Calculated properties

The V_La-N_O complex in hexagonal lanthanum oxide (P3̄m1, #164) (charge +1, spin 1/2, on the O site with 4 La at a mean 2.39 Å, about C1 symmetry, nucleus: La with 7 O at 2.35 to 2.68 Å and 1 N at 3.24 Å, 3.24 Å from the atom with the most spin) was studied in DD-PBE0 on HSE06 geometries (remark: the isotropic part lacks core polarization), where its A_iso(¹³⁹La) equals -1.57 MHz and its ¹³⁹La dipolar hyperfine term A_dip (A∥ = A_iso + 2A_dip) equals 1.15 MHz. Within DD-PBE0 on HSE06 geometries, the La_Zr defect in monoclinic zirconia (P2₁/c, #14) (charge 0, spin 1/2, about C1 symmetry, nucleus: La with 7 O at 2.25 to 2.44 Å, part of the defect, 2.37 Å from the atom with the most spin) (remark: a lower, rearranged state exists; the isotropic part lacks core polarization) is found to have an A_iso(¹³⁹La) of 120 MHz and a ¹³⁹La dipolar hyperfine term A_dip (A∥ = A_iso + 2A_dip) of 39.6 MHz. La on Hf's site in HfZrO4 (Pc) (polar orthorhombic phase, Hf and Zr in alternate (001) planes, charge +1, spin 1, about C1 symmetry, nucleus: La with 8 O at 2.29 to 3.04 Å, part of the defect, 4.7 Å from the atom with the most spin) was studied in DD-PBE0 on HSE06 geometries (remark: a lower, rearranged state exists; the defect's images may have set the spin's place; the isotropic part lacks core polarization), where its A_iso(¹³⁹La) equals 67.2 MHz and its ¹³⁹La dipolar hyperfine term A_dip (A∥ = A_iso + 2A_dip) equals 21.8 MHz.